Computed values

Calculations on the (001) BaH₂ surface in Pnma (3.9 Å thin film) with DFT-PBEsol yield a distance between the top and bottom atomic planes of the slab of 2.322 Å and a minimum distance between any two atoms of 2.560 Å.
Calculations on the (001) Li₄NH surface in I4₁/a (9.8 Å thin film) with DFT-r2SCAN yield a distance between the top and bottom atomic planes of the slab of 9.090 Å.
With DFT-PBE, we obtain for the (001) β-NiH surface (7.4 Å thin film) a distance between the top and bottom atomic planes of the slab of 5.933 Å and a minimum distance between any two atoms of 1.788 Å.
With DFT-r2SCAN, we obtain for the (110) Rb₂SiF₆ surface in Fm-3m (9.2 Å thin film) (remark: doubtful) a distance between the top and bottom atomic planes of the slab of 8.208 Å.
With DFT-PBE, we obtain for the (010) ordered Zr₀.₅Ti₀.₅FeH surface in Amm2 (9.0 Å thin film) a distance between the top and bottom atomic planes of the slab of 8.077 Å and a minimum distance between any two atoms of 1.603 Å.
Calculations on the (11-20) H₂Cd₂O₂BrCl surface in P3m1 (9.2 Å thin film) with DFT-PBEsol yield a distance between the top and bottom atomic planes of the slab of 8.589 Å and a minimum distance between any two atoms of 0.977 Å.
Calculations on the (10-10) surface of ScInF6 in R-3 (4.9 Å film) with DFT-PBEsol (remark: doubtful: the cells may differ in a second way, such as a distortion that only some of them made, so their differences needn't come from the stated change) yield a distance between the top and bottom atomic planes of the slab of 5.496 Å.
With DFT-PBEsol, we obtain for the (110) NiPtFe₂ surface in Pmmm (4.2 Å thin film) (remark: doubtful) a distance between the top and bottom atomic planes of the slab of 2.127 Å and a minimum distance between any two atoms of 2.403 Å.
Calculations on the (11-20) AlAuTe₂ surface in R3m (4.5 Å thin film) with DFT-PBEsol yield a distance between the top and bottom atomic planes of the slab of 3.432 Å.
With DFT-PBEsol, we obtain for the (110) Na₂HF surface in P4/mmm (9.4 Å thin film) a distance between the top and bottom atomic planes of the slab of 7.228 Å and a minimum distance between any two atoms of 2.320 Å.